trigonal TiCr2CN2 (space group P3m1, no. 156); hybrid DFT (HSE06) (remark: doubtful); formation energy -0.24 eV/atom
trigonal BeZn2Te3 (space group P3m1, no. 156); DFT-PBEsol; formation energy -0.36 eV/atom
Mg2ZrLi (space group P4/mmm); RPA@r2SCAN (remark: doubtful: it includes the strain energy of another functional's geometry); formation energy 0.02 eV/atom
orthorhombic SrCu2O3 (space group Cmmm, no. 65); DFT-PBEsol; formation energy -1.37 eV/atom
monoclinic Cr3Mo2WB6 (space group C2, no. 5); MACE-MPA-0 (machine-learned potential); formation energy -0.48 eV/atom
tetragonal Cd5S3Se2 (space group I-4m2, no. 119); PET-OMat-S (machine-learned potential); formation energy -0.63 eV/atom
orthorhombic MgRuGa (space group Pmmm, no. 47); r2SCAN+rVV10; formation energy -0.22 eV/atom
tetragonal LaYCuZn (space group P4mm, no. 99); WC; formation energy -0.24 eV/atom
Pb3Bi2Te6 (space group R-3m); r2SCAN+rVV10+SOC; formation energy -0.30 eV/atom
trigonal Be3HgZn2Te6 (space group P3m1, no. 156); DFT (r2SCAN); formation energy -0.39 eV/atom
tetragonal YScTa (space group I4mm, no. 107); rVV10 (remark: doubtful: it includes the strain energy of another functional's geometry); formation energy 0.25 eV/atom
MgCdPb2P4 (space group I-4); DFT-PBEsol; formation energy 0.02 eV/atom
rhombohedral KHBr2 (space group R-3m, no. 166); SevenNet-0 (machine-learned potential); formation energy -1.11 eV/atom
Pb5Ge4Si3 (space group P3m1); vdW-DF-cx (remark: doubtful: it includes the strain energy of another functional's geometry); formation energy 0.34 eV/atom
Ti3Mo3Ge2Si (space group P-62m); DFT (LDA); formation energy -0.57 eV/atom
hexagonal Ba2Au2SnAs (space group P-6m2, no. 187); DFT (r2SCAN); formation energy -0.92 eV/atom
W3Cr (space group Fm-3m); revTPSS; formation energy 0.06 eV/atom
tetragonal Mg2Sc2Ir4B (space group I4/mmm, no. 139); hybrid DFT (HSE06); formation energy -0.81 eV/atom
tetragonal RbKCa2P2 (space group P4mm, no. 99); hybrid DFT (HSE06); formation energy -0.85 eV/atom
orthorhombic RuPtAl2 (space group Pmmm, no. 47); MACE-MPA-0 (machine-learned potential); formation energy -0.90 eV/atom
tetragonal Ga4Ge2TeSe (space group I-4, no. 82); PET-MAD-S 1.6 (machine-learned potential); formation energy -0.28 eV/atom
tetragonal Bi2O2Te (space group I4/mmm, no. 139); rMS-RPBEl; formation energy -0.72 eV/atom
Na2GeBr4 (space group Cmmm); DFT (r2SCAN); formation energy -1.38 eV/atom
monoclinic Ca3Hf2ZrBi6 (space group C2/m, no. 12); DFT (LDA) (remark: doubtful: it includes the strain energy of another functional's geometry); formation energy -0.54 eV/atom
cubic Ba2MgTeO6 (space group Fm-3m, no. 225); DFT (LDA) (remark: doubtful: it includes the strain energy of another functional's geometry); formation energy -2.67 eV/atom
rhombohedral BaHfS3 (space group R-3c, no. 167); DFT (r2SCAN); formation energy -2.16 eV/atom
Hf2S2SeTe (space group P3m1); rVV10; formation energy -1.34 eV/atom
Ba2InTaO6 (space group Fm-3m); DFT (r2SCAN); formation energy -2.98 eV/atom
tetragonal Li2CdSnTe4 (space group I-4, no. 82); hybrid DFT (HSE06); formation energy -0.68 eV/atom
tetragonal Ti4Mn (space group I4/m, no. 87); RPA@r2SCAN; formation energy -0.08 eV/atom
monoclinic Au2ZnSnSe3S (space group Cm, no. 8); BEEF-vdW; formation energy -0.25 eV/atom
hexagonal AgAuAl2O4 (space group P-6m2, no. 187); DFT (LDA) (remark: doubtful: it includes the strain energy of another functional's geometry); formation energy -2.20 eV/atom